r2SCAN+rVV10 predicts that the band of the Si-O stretch of O bonded to Hf and Si (mixed with the Hf-O stretch of O bonded to Hf and Si; motion of the slab's own bonds; one mode per cell) at the reacting site after the step O-HfCl3* + HCOOH → O-HfCl2(O2CH)* + HCl (earlier: HfCl4 binds at O-H and loses Cl as HCl) on α-cristobalite SiO2(101) with 4.9 single silanols per nm² (1.6 nm² cell) (remark: not checked against measurements; the product may have lower forms) has an infrared intensity (per cell, field normal to the surface) of 390 km/mol.